First-principles data

When GaAl2AsSb2 (P3m1) (-2.25% (0001) biaxial strain, out-of-plane dimension fixed) is calculated with DFT (PBE) (remark: without LO-TO splitting), the top optical phonon is 357 cm-1.
When GeSO3 (P21/m) is calculated with SevenNet-l3i5 (machine-learned potential) (remark: doubtful: it relaxed to a cell whose proportions differ from the given one's by over 8%; without LO-TO splitting), the top optical phonon is 865 cm-1.